Calculated properties

Crystal & Case & Method & Remark & Normal stress along the film's 5.45 Å in-plane cell edge for bulk material under identical strain (compression negative) [GPa] & Bulk in-plane stress normal to the 5.45 Å cell axis at the film's strain (negative if compressive) [GPa] & Unsigned in-plane shear stress of the strain-matched bulk in the direction of the 5.45 Å cell edge [GPa] & Tensile (+) or compressive (−) surface stress along the cell's 5.45 Å axis [N/m] & Surface stress perpendicular to the 5.45 Å cell edge (tensile positive) [N/m] & Magnitude of the shear component of the surface stress along the 5.45 Å axis [N/m] \\
\hline
vacuum-separated ZrO2 (110) slab containing 8 cation layers and constructed from the monoclinic structure (space group P21/c) & under +3% biaxial strain, clean surfaces & r2SCAN+rVV10 & not checked against measurements & 7.76 & 10.73 & 0.25 & -1.10 & 1.00 & 0.19 \\